We ran DFT (r2SCAN) on an O atom (bonded to 1 In, 2 Ga and 1 Zn; to 1 In, 1 Ga and 1 Zn without the defect; 2.67 Å from the defect) at an O vacancy holding one H (charge +1; as H on metal; the missing O was bonded to 1 In and 2 Zn; nearest metals Zn at 1.8 Å, In at 2.2 Å, Zn at 2.3 Å, In at 2.8 Å and Ga at 3.1 Å) in amorphous InGaZnO4 (cooled at 270 K/ps) (remark: not checked against measurements; a learned potential made the glass; includes a lasting rearrangement of the glass; without the cell's charged background, about 0.2 eV higher per unit of positive charge; with the core hole its sign may differ) and found that its initial-state O 1s core-level binding energy shift relative to the O average in the defect-free film is 0.18 eV and its initial-state oxygen 1s core-electron binding energy minus that of the same atom without the defect is -0.04 eV.
We ran r²SCAN on r²SCAN+rVV10 geometries on a C atom (in C11H24N3Zr; bonded to H, 2 C and Zr; one of 5 alike) of reacted ZrCp(NMe2)3 (turned into C11H24N3Zr (with H from the slab, on O)) on α-cristobalite SiO₂(101) with 4.9 Q³ silanols/nm² (coverage 0.61 per nm²) (remark: other products may be lower) and found that its ground-state QTAIM charge of C is -0.22 e, its Q_Bader of C (final state, incl. core-hole charge) is -1.27 e, its number of electrons gained by the adsorbate on core-hole formation from Bader analysis, which overestimates the charge transfer is 0.09 and its spread of initial-state C 1s binding-energy shifts over like sites (maximum minus minimum) is 0.05 eV.